DFT results

When trigonal MgZnO₂ (No. 156) is calculated with PBEsol, the volume is 11.8 Å³/atom.
When a neutral vacancy on the Sb sublattice in cubic aluminum antimonide (periodic cell with 54 atoms) is calculated with PBEsol (remark: doubtful: the moment doesn't fit the electron count, so bands are partly filled on this k-mesh), the net spin moment of the cell is 0.750 μB and the largest spin moment on one atom is 0.048 μB.
When triclinic Al₂TaNbN₄O₂ (No. 1) is calculated with revTPSS, the theoretical widest gap near the Fermi level is 2.965 eV and the theoretical gap between filled and empty levels is 2.965 eV.
We ran PBEsol on rhombohedral K₂TaNbO₆ (No. 160) and found that its volume is 12.7 Å³/atom.
We ran r2SCAN+rVV10 on the (11-20) surface of SnCSi6 (R3m) (3.7 Å film) and found that its electron affinity is 4.61 eV.
When a neutral vacancy on the Ga sublattice (site 2 of 2) in trigonal In₂Ga₂S₃Se (No. 156) (32-atom simulation cell, with respect to the elemental phases) is calculated with PBE+D3(BJ), the formation energy is 2.58 eV.
We ran r2SCAN on orthorhombic Ti₄GaAl₃ (No. 47) and found that its volume is 15.9 Å³/atom.
We ran PBE on orthorhombic barium fluoride(001) surface (No. 62) (4.0 Å slab) and found that its surface energy is 0.29 J/m2. When BaF2 (Fm-3m) is measured, the surface energy is 0.28 J/m² (single crystal, solid-vapour).
When In substituting for Cd in Mg2CdZn3O6 (P3m1) (1 in 4) is calculated with PBE (remark: doubtful), the substitution energy is 0.21 eV.
When orthorhombic platinum digermanide(010) surface (No. 58) (12.4 Å slab) is calculated with LDA (remark: doubtful: it includes the strain energy of another functional's geometry), the surface energy is 1.36 J/m2.
When tetragonal IrPtO₄ (No. 113) is calculated with MACE-MPA-0 (machine-learned potential), the formation energy is -0.77 eV/atom.
We ran PBE on tetragonal SrNi₂As₂ (No. 139) and found that its formation energy is -0.67 eV/atom.
When the (001) surface of alpha-MgH2 (P42/mnm) (18.0 Å film) is calculated with r2SCAN, the electron affinity is 1.64 eV.
We ran PBE+D3(BJ) on tetragonal Ba₂CaPbO (No. 123) and found that its density of states within about 0.4 eV of the Fermi level is 0.245 states/eV per atom, its shear modulus (Hill average) is 27.12 GPa, its Young's modulus (Hill average) is 66.35 GPa and its highest zone-centre vibration of the computed cell is 229.3 cm⁻¹.
We ran MACE-MPA-0+D3(BJ) (machine-learned potential) on the (10-10) surface of wurtzite ZnO (P63mc) (11.2 Å film) and found that its surface energy is 1.21 J/m2.
When a neutral N self-interstitial in beta-germanium(IV) nitride (periodic cell with 42 atoms) is calculated with PBEsol, the largest shift of a host atom is 0.477 Å.
When spinel CoCr2O4 (Fd-3m) is calculated with PBE (remark: not the ground state), the formation energy is -1.62 eV/atom. Experimentally, CoCr2O4 (Fd-3m) has a formation enthalpy of -342.1 kcal/mol (298 K).
We ran PBEsol on neutral interstitial O in rhombohedral In₅Sn (No. 155) (24-atom supercell at +2% equibiaxial strain parallel to (0001), Sn-rich growth conditions) (remark: doubtful) and found that its formation energy is -1.65 eV.
We ran PBEsol on the (11-20) surface of TaNbCN (R3m) (9.4 Å film) and found that its work function is 3.96 eV.
When the (110) surface of C49 HfSi2 (Cmcm) (14.3 Å film) is calculated with PW91 (remark: doubtful: it includes the strain energy of another functional's geometry), the surface energy is 1.85 J/m2.
We ran PBEsol on tetragonal TiCrN₂(110) surface (No. 123) (4.2 Å slab) and found that its magnetic moment is 0.51 μB/atom.
When a free-standing 2D crystal of Ge₄Te₃SSe₄ is calculated with PBE, the density of states within about 0.4 eV of the Fermi level is 0.406 states/eV per atom.
When ZnCd3Te3Se (R3m) is calculated with LDA, the density is 6.015 g/cm³, the mean distance to the nearest neighbour is 2.580 Å, the lattice constant a is 8.786 Å, the lattice constant c is 10.71 Å, the mean distance from Te to its 4 nearest neighbours is 2.722 Å and the mean distance from Se to its 4 nearest neighbours is 2.590 Å.
When a free-standing 2D crystal of rhombohedral InGaSSe (No. 160) (2-layer-thick film) is calculated with r2SCAN+D4 (remark: doubtful), the ionization potential is 6.02 eV.